First-principles data

O-deficient site (V_O) with 2 F added, close to the a-ZrO2/a-Al2O3 interface, 0.1 Å into the amorphous Al2O3 from interface 1 | HSE06 hybrid DFT (remark: one site in one model; a metastable level; the glass itself may hold the carrier; a nearby site is lower; a lower state of another sort isn't counted; includes a wider rearrangement of the stack; involves a charge at which the stack's own anions bond to each other; its depth differs with its charge; this method missed its lab check) | ε(+2/+1) − E_VBM, a-ZrO2: 0.99 eV